DFT (PBEsol) predicts that an atomically thin sheet of W2Se3O has a hole effective mass (harmonic mean over directions) of 1.346 mₑ.
PBE+D3(BJ) gives alpha-sodium disulfide (+1.6% (0001) biaxial strain) a hole effective mass (harmonic mean over directions) of 1.082 mₑ.
DFT (PBEsol) predicts that tetragonal Ba3ZrTi2O9 in P4mm, No. 99 (remark: doubtful) has a hole effective mass (harmonic mean over directions) of 1.400 mₑ.
DFT-LDA gives tetragonal BaCaZr2O6 in I-42m, No. 121 (lattice fixed to that of BaSrZr2O6) (remark: doubtful) a hole effective mass (harmonic mean over directions) of 1.385 mₑ.
PBEsol+D3(BJ) predicts that hexagonal Ga2TeSe in P63mc, No. 186 (remark: doubtful: the gap is so narrow that the bands may be inverted) has a hole effective mass (harmonic mean over directions) of 0.133 mₑ.
DFT (PBE) gives orthorhombic AlB2N3 in Imm2, No. 44 (shear strain of +0.75% between the [010] and [001] directions) (remark: doubtful) a hole effective mass (harmonic mean over directions) of 0.756 mₑ.
DFT (PBEsol) predicts that trigonal TiSi2C3 in P3m1, No. 156 (-0.75% (0001) biaxial strain) (remark: doubtful) has a hole effective mass (harmonic mean over directions) of 0.854 mₑ.
DFT-LDA gives rhombohedral In3AlO6 in R3, No. 146 (remark: doubtful) a hole effective mass (harmonic mean over directions) of 2.295 mₑ.